We ran HSE06 + transition-state theory with r2SCAN prefactors on interstitial H in amorphous In-Ga-Zn-O with an In:Ga:Zn atomic ratio of 1:1:4 (156-atom sample no. 6) (remark: a learned potential made the glass; the activation energy is too high, to judge by measurements) and found that its log10 of the diffusion prefactor in cm²/s (charge +1, 100 to 400 °C) is -0.9.
When an O vacancy in amorphous In2O3 (180-atom sample no. 6) is calculated with HISS + transition-state theory with r2SCAN prefactors (remark: a learned potential made the glass; not checked against measurements; corrected for the glass's own relaxation), the log10 of the diffusion prefactor in cm²/s (charge +2, 100 to 400 °C) is -1.0.
When low-density amorphous InGaZnO₄ (mass density 4.75 g/cm³) containing an H_i defect (168-atom sample no. 6) is calculated with HSE06 (relaxed in HSE06) + transition-state theory with r2SCAN prefactors (remark: a learned potential made the glass; the activation energy is too high, to judge by measurements), the log10 of the diffusion prefactor in cm²/s (charge +1, 100 to 400 °C) is -1.9.
When interstitial H in amorphous In-Zn oxide (In:Zn = 1:5) (150-atom sample no. 1) is calculated with HSE06 + transition-state theory with r2SCAN prefactors (remark: a learned potential made the glass; the activation energy is too high, to judge by measurements), the log10 of the diffusion prefactor in cm²/s (charge +1, 100 to 400 °C) is -0.8.
When hydrogen interstitial (H_i) in amorphous In-Ga oxide with In:Ga = 1:1 (180-atom sample no. 8) is calculated with DD-PBE0 + transition-state theory with r2SCAN prefactors (remark: a learned potential made the glass; the activation energy is too high, to judge by measurements), the log10 of the diffusion prefactor in cm²/s (charge +1, 100 to 400 °C) is -1.0.